Calculations on a single W adatom on Ag(110) with transition-state theory on PBEsol with r²SCAN+rVV10's prefactor (remark: the same calculation in r2SCAN+rVV10 missed its lab check on barriers; the adatom is metastable, as it's lower once it enters or rearranges the surface; the prefactor is assumed, and may be tenfold off) yield a Γex per path for adatom exchange with a surface atom at 25 °C of 5.8e+10 s⁻¹.